Simulation summary

With PBEsol, we obtain for the (110) facet of zinc-blende GaAs (16.1 Å thick layer) an EA of 4.1 eV. Measurements on the (110) surface of GaAs (F-43m) find an electron affinity of 4.07 eV (single crystal, (110) face, photoelectric threshold minus gap).

Calculations on a two-dimensional crystal of 2H-SnS₂ (P3̄m1) (N = 2 layers) with PBE+D3(BJ) yield an EA of 5.2 eV. Experimentally, SnS2 (P-3m1) has an electron affinity of 4.16 eV (single crystal, 300 K, slight surface contamination, possible band bending, XPS and IPES).

Calculations on the (11-20) surface of Li2TaNbO6 (R-3) (7.7 Å film) with PBEsol yield an EA of 4.2 eV.

Calculations on the (101̄0) facet of wurtzite InN (P6₃mc) (12.3 Å thick layer) with HSE06 yield an EA of 4.8 eV. In the lab, InN (P63mc) shows an electron affinity of 5.8 eV (approximate).

Calculations on the (110) facet of zinc-blende CdTe (F4̄3m) (6.9 Å thick layer) with vdW-DF yield an EA of 3.5 eV. In the lab, CdTe (cubic, F-43m) shows an electron affinity of 4.28 eV.

Calculations on the (100) facet of GeSc₂Se₂Te₂ (Imm2) (8.4 Å thick layer) with optB88-vdW yield an EA of 4.0 eV.

With LDA, we obtain for the (100) facet of Sn₂ZnO₃ (C2/m) (13.3 Å thick layer) an EA of 3.3 eV.

With r2SCAN, we obtain for a sheet of CdPO3 an EA of 5.8 eV.

Calculations on a sheet of WSSe (R3m) (1 layer) with LDA (remark: doubtful) yield an EA of 4.3 eV.

With WC, we obtain for the (110) facet of zinc-blende GaN (8.0 Å thick layer) an EA of 4.4 eV. In experiments on GaN (wurtzite, P63mc), the electron affinity is 4.1 eV (298 K).

With PBEsol+D3(BJ), we obtain for the (112̄0) facet of Zn₂SeTe (P3m1) (8.4 Å thick layer) an EA of 3.7 eV.

Calculations on a sheet of Hf2ZrS6 (C2/m) (1 layer) with PBE yield an EA of 5.3 eV.